Simulation summary

Task: estimate the r2SCAN result for shear displacement of 1/2[1-10] across the (111) slip plane in TiAl [P4/mmm] (under 3% compressive strain along the plane's normal, counting the work against that constant stress) (remark: not checked against measurements).
Answer: ideal shear strength (atoms relaxed only normal to the slip plane) 14.21 GPa